monoclinic Mg₂Hg₂RuO₆ (space group C2/m) / r2SCAN shifted to the HSE06 gap / refractive index for 589 nm light polarised parallel to the b-axis: 2.17 / refractive index at 589 nm in a direction 10° from the a axis: 2.27 / index of refraction at 589 nm for light polarized 18° from the c-axis: 2.69
orthorhombic CsCaI₃ / r2SCAN shifted to the HSE06 gap + spin-orbit coupling / index of refraction along a at a wavelength of 589 nm: 1.90 / refractive index for 589 nm light polarised parallel to the b-axis: 1.90 / refractive index for 589 nm light polarised parallel to the c-axis: 1.89
orthorhombic LuScS₂Cl₂ (space group Pmm2) / r2SCAN+rVV10 shifted to the HSE06 gap / index of refraction along a at a wavelength of 589 nm: 2.26 / refractive index for 589 nm light polarised parallel to the b-axis: 2.41 / refractive index for 589 nm light polarised parallel to the c-axis: 2.13
Cs2Ag2HfS4 (space group C222) / r2SCAN+rVV10 shifted to the HSE06 gap / index of refraction along a at a wavelength of 589 nm: 2.28 / refractive index for 589 nm light polarised parallel to the b-axis: 2.21 / refractive index for 589 nm light polarised parallel to the c-axis: 2.28
orthorhombic UMo₂O₈ (space group Pban) / r2SCAN+U shifted to the HSE06 gap / index of refraction along a at a wavelength of 589 nm: 0.72 / refractive index for 589 nm light polarised parallel to the b-axis: 2.78 / refractive index for 589 nm light polarised parallel to the c-axis: 2.48
monoclinic CsCuCrCl₆ (space group C2) / r2SCAN+U+rVV10 shifted to the HSE06 gap / index of refraction at 589 nm for light polarized 37° from the c-axis: 1.73 / refractive index at 589 nm in a direction 40° from the a axis: 1.81 / refractive index for 589 nm light polarised parallel to the b-axis: 1.86
monoclinic C₄H₄CoN₂O₆V₂ (space group C2/c) / r2SCAN+rVV10 shifted to the HSE06 gap / index of refraction at 589 nm for light polarized 15° from the c-axis: 1.95 / refractive index at 589 nm in a direction 37° from the a axis: 2.17 / refractive index for 589 nm light polarised parallel to the b-axis: 2.28
KMgRhF6 (space group Imma) / r2SCAN shifted to the HSE06 gap / index of refraction along a at a wavelength of 589 nm: 1.53 / refractive index for 589 nm light polarised parallel to the b-axis: 1.59 / refractive index for 589 nm light polarised parallel to the c-axis: 1.50
Tb(CH3ON)2(HCO2)3 (space group C2) / r2SCAN shifted to the HSE06 gap / refractive index at 589 nm in a direction 24° from the a axis: 1.59 / index of refraction at 589 nm for light polarized 43° from the c-axis: 1.63 / refractive index for 589 nm light polarised parallel to the b-axis: 1.63
orthorhombic CuGaTeS (space group I2₁2₁2₁) / r2SCAN shifted to the HSE06 gap / index of refraction along a at a wavelength of 589 nm: 3.38 / refractive index for 589 nm light polarised parallel to the b-axis: 3.36 / refractive index for 589 nm light polarised parallel to the c-axis: 3.34
rhombohedral CoTcF₆ (space group R-3) / r2SCAN+U shifted to the HSE06 gap / n(E ⊥ c) at 589 nm: 1.67 / refractive index for 589 nm light polarised parallel to the c-axis: 1.68
tetragonal RbLaCr₂O₈ (space group P4/nnc) / r2SCAN shifted to the HSE06 gap / n(E ⊥ c) at 589 nm: 2.14 / refractive index for 589 nm light polarised parallel to the c-axis: 2.13
triclinic C₄N₅S₃ (space group P-1) / r2SCAN+rVV10 shifted to the HSE06 gap / refractive index at 589 nm in a direction 35° from the a axis: 1.55 / index of refraction at 589 nm along a principal axis tilted 52° from b: 2.28 / index of refraction at 589 nm along a principal axis tilted 43° from b: 5.07
hexagonal Hg₃AsS₄Br (space group P6₃mc) / r2SCAN shifted to the HSE06 gap / n(E ⊥ c) at 589 nm: 2.91 / refractive index for 589 nm light polarised parallel to the c-axis: 2.49
Mg2Ga2Te2S3 (space group P-3m1) / r2SCAN+rVV10 shifted to the HSE06 gap / n(E ⊥ c) at 589 nm: 2.75 / refractive index for 589 nm light polarised parallel to the c-axis: 2.67
tetragonal Ba₃InS₄Cl (space group I4/mcm) / r2SCAN+rVV10 shifted to the HSE06 gap / n(E ⊥ c) at 589 nm: 2.23 / refractive index for 589 nm light polarised parallel to the c-axis: 2.29
monoclinic Tl₄AlF₇ (space group C2/m) / r2SCAN+rVV10 shifted to the HSE06 gap / refractive index at 589 nm in a direction 62° from the a axis: 1.84 / refractive index for 589 nm light polarised parallel to the b-axis: 1.99 / index of refraction at 589 nm for light polarized 25° from the c-axis: 2.01
triclinic C₇H₆S₅ (space group P-1) / r2SCAN+rVV10 shifted to the HSE06 gap / index of refraction at 589 nm along a principal axis tilted 36° from b: 2.19 / refractive index at 589 nm in a direction 5° from the a axis: 2.27 / index of refraction at 589 nm for light polarized 31° from the c-axis: 3.22
Rb2SrCaAs2 (space group P-4m2) / r2SCAN+rVV10 shifted to the HSE06 gap / n(E ⊥ c) at 589 nm: 2.76 / refractive index for 589 nm light polarised parallel to the c-axis: 2.73
trigonal Cs₃Pb₂PaO₆ (space group P-3m1) / r2SCAN shifted to the HSE06 gap / n(E ⊥ c) at 589 nm: 2.13 / refractive index for 589 nm light polarised parallel to the c-axis: 2.07
monoclinic Zr₂CoRhBi₂ (space group Pm) / r2SCAN shifted to the HSE06 gap / refractive index for 589 nm light polarised parallel to the b-axis: 5.88 / refractive index at 589 nm in a direction 9° from the a axis: 5.93 / n (λ = 589 nm, E nearly ⊥ ab): 6.03
monoclinic CaCuSbSe₃ (space group P2₁/m) / r2SCAN shifted to the HSE06 gap / refractive index at 589 nm in a direction 16° from the a axis: 3.77 / index of refraction at 589 nm for light polarized 27° from the c-axis: 4.03 / refractive index for 589 nm light polarised parallel to the b-axis: 4.09
monoclinic Ni₃Se₄O₁₀Cl₂ (space group C2/m) / r2SCAN+U shifted to the HSE06 gap / index of refraction at 589 nm for light polarized 28° from the c-axis: 1.86 / refractive index for 589 nm light polarised parallel to the b-axis: 2.01 / refractive index at 589 nm in a direction 45° from the a axis: 2.05
monoclinic Cs₃La₂TbTe₆ (space group C2/m) / r2SCAN+rVV10 shifted to the HSE06 gap / RI (λ = 589 nm, ⊥ ab plane): 2.57 / refractive index for 589 nm light polarised parallel to the b-axis: 2.77 / index of refraction along a at a wavelength of 589 nm: 2.77